Calculated properties

pristine Co(0001), surface Co atom (bonded to 9 Co, and to Si of the adsorbate; 0.1 Å above the adsorbate-free surface's top heavy atom; one of 2 alike) beside reacted SiHMe3 (split into C3H9Si (on Co) and H (on Co)), adsorbed at a surface density of 1.19 × 10¹⁴ per cm² by PBEsol ΔSCF on r²SCAN+rVV10 geometries (remark: its lab check passed, but had no case like this; other products may be lower; about the mean of a spin-split line) => core-level Co 2p3/2 binding-energy shift (relative to the substrate's own line) -0.19 eV
adsorbate-free CoSi₂(111) cut to expose an intact Si-Co-Si sandwich layer, surface Co atom (bonded to 7 Si, and to C of the adsorbate; 0.5 Å below the adsorbate-free surface's top heavy atom) beside intact adsorbed CH2, adsorbed at a surface density of 0.91 × 10¹⁴ per cm² by RPBE ΔSCF on r²SCAN+rVV10 geometries (remark: its lab check passed, but had no case like this) => core-level Co 2p3/2 binding-energy shift (relative to the substrate's own line) -0.17 eV